Simulation summary

ZnGa2S4 [P-42m], As substituting for S, 1 in 16 by r2SCAN+rVV10 => substitution energy E_sub 2.2 eV
rhombohedral Ba2LaTaO6 [R-3], substitutional N on the O site, 1 in 18 by r2SCAN+D3(BJ)-ATM => substitution energy E_sub 5.4 eV
FeSi-type RuSi [P213], Se substituting for Ru, 1 in 16 by PET-OMat-S (machine-learned potential) => substitution energy E_sub 3.3 eV
orthorhombic Sr2OI2 [Ibam], substitutional S on the I site, 1 in 12 by r2SCAN => substitution energy E_sub 2.1 eV